Computed values

ordered Hf₀.₅Zr₀.₅O₂ (Pc), O vacancy neighboring W substituting for Hf, polar orthorhombic phase, Hf and Zr in alternate (001) planes, charge +3, spin 1/2, on the O site with 2 Hf and 2 Zr at a mean 2.19 Å, about C1 symmetry | r2SCAN on HSE06 geometries | sum of Hf atomic spin populations: 0.01 electrons | sum of O atomic spin populations: 0.23 electrons | sum of W atomic spin populations: 0.70 electrons | sum of Zr atomic spin populations: 0.05 electrons